First-principles data

Formula & Case & Theory & Remark & Result \\
\hline
clean TiN(100) surface & I atom (in H2ISi; bonded to Si, and to Ti of the surface) of the adsorbed product of the step SiH2I2 → SiH2I* + I*, coverage 0.86 per nm² & RPBE ΔSCF on r2SCAN+rVV10 geometries & its lab check passed, but had no case like this; the program warned about the relaxation's electronic state; the product may have lower forms & I 3d5/2 binding energy (referenced to the Fermi level, calibrated to one measured line) 620.22 eV \\
amorphous HfO$_2$ with 6.7 OH groups/nm² & I atom (bonded to Hf of the surface; accepting an H bond from O) of reacted SiI4 (split into I3Si (on O) and I (on Hf)), coverage 0.84 per nm² & HSE06 ΔSCF on r2SCAN+rVV10 geometries & its lab check passed, but had no case like this; one small patch, and a learned potential made the glass; other products may be lower & I 3d5/2 binding energy (referenced to the vacuum level of the adsorbate-free surface, calibrated to one measured line) 622.88 eV \\
bare α-Al$_2$O$_3$ (0001) substrate & I atom (bonded to Ti) of intact adsorbed TiI4, coverage 0.73 per nm² & PBEsol ΔSCF on r2SCAN+rVV10 geometries & its lab check passed, but had no case like this; partly dissociated, with a bond stretched by over 18%; at best metastable, as a reacted form is lower; less sure, as electrons probably drifted into a level that the hole pulls down & I 3d5/2 binding energy (referenced to the vacuum level of the adsorbate-free surface, calibrated to one measured line) 624.12 eV \\
clean Ir(111) & I atom (bonded to H, and to Ir of the surface) of intact adsorbed HI, coverage 0.98 per nm² & r2SCAN ΔSCF on r2SCAN+rVV10 geometries & its lab check passed, but had no case like this; at best metastable, as a reacted form is lower & I 3d5/2 binding energy (referenced to the Fermi level, calibrated to one measured line) 620.77 eV \\
clean Cu(111) & I atom (bonded to 3 Cu of the surface; one of 3 alike) of reacted SbI3 (split into Sb (on Cu) and 3 × I (on Cu)), coverage 1.14 per nm² & PBEsol ΔSCF on r2SCAN+rVV10 geometries & its lab check passed, but had no case like this; other products may be lower & I 3d5/2 binding energy (referenced to the Fermi level, calibrated to one measured line) 619.41 eV \\
clean Mo(110) & I atom (bonded to Ti, and to 3 Mo of the surface; one of 2 alike) of intact adsorbed TiI4, coverage 0.89 per nm² & PBEsol ΔSCF on r2SCAN+rVV10 geometries & its lab check passed, but had no case like this; partly dissociated, with a bond stretched by over 18%; at best metastable, as a reacted form is lower & I 3d5/2 binding energy (referenced to the Fermi level, calibrated to one measured line) 620.41 eV \\